DFT results

formula & space group & theory & wavenumber of the lowest-lying optical phonon at the Brillouin zone centre (negative if imaginary) [cm^-1] \\
\hline
In$_2$TeSe & R3m & MACE-MPA-0+D3(BJ) (machine-learned potential) & 37.04 \\